First-principles data

SrBa3S4 (space group R-3m); AM05; directionally averaged hole effective mass (harmonic mean): 0.563 m₀